BiLa$_2$O$_6$Ti (space group R3) was studied in DFT-PBEsol, where its a-axis lattice constant equals 5.926 Å and its c lattice constant equals 15.48 Å.
Within SevenNet-l3i5 (machine-learned potential), a neutral Ge vacancy in Ti2SiGe (space group P2/m) (24-atom cell, from the pure elements) is found to have an E$_f$ of 1.15 eV.
diamond cubic Si(111) surface (space group Fd$\bar{3}$m) (18.9 Å slab, dangling bonds saturated with H) was studied in hybrid DFT (HSE06), where its calculated direct band gap equals 2.295 eV. As measured, bulk Si (Fd-3m) has a smallest direct gap of 3.4 eV (300 K).
Ag$_3$In$_8$Ni (space group P422) was studied in DFT (LDA), where its DOS near E$_F$ (about ±0.4 eV) equals 0.420 states/eV per atom.
Within DFT-PBE, Ge-site In (In$_\text{Ge}$) (4-fold site) in C$_3$Ge$_2$Si$_7$ (space group Cm) (substituted fraction x = 1/6) is found to have a substitution energy E$_{sub}$ of 1.32 eV.
Within PBE+D3(BJ), an ultrathin sheet of IInTe (space group P2$_1$/c) (2-layer) is found to have a m$_e$* of 1.61 m0.
Within DFT-PBEsol, Ga$_3$K (space group Fm$\bar{3}$m) is found to have a second-order elastic constant C$_{11}$ of 50.33 GPa, a second-order elastic constant C$_{12}$ of 25.97 GPa, a second-order elastic constant C$_{44}$ of -3.07 GPa and a highest Gamma-point phonon wavenumber of the calculated cell of 198.2 cm⁻¹.
2H-SiC (space group P63mc) was studied in r2SCAN+rVV10 (remark: doubtful: it includes the strain energy of another functional's geometry), where its formation enthalpy equals -0.36 eV per atom. Experimentally, SiC (phase not stated) has a formation enthalpy of -15 kcal/mol (298 K).